Simulation summary

B4N2PSb in Cm was studied in RPA@r²SCAN, where its E_form equals 0.05 eV atom⁻¹.